cubic AlP was studied in DFT (PBEsol), where its average volume per atom equals 20.5 Å³ per atom.